Calculated properties

NaLiMg2F6 [Amm2] | DFT-PBEsol | volume per atom: 10 Å3/atom
ordered GeS0.5Te0.5 [Pm], +1.5% shear, axes [001] and [010] | DFT-PBEsol | mean distance to the closest neighbouring atom: 2.555 Å | minimum first-shell coordination distance d_min of S: 2.430 Å | d_max from S to its first coordination shell: 2.552 Å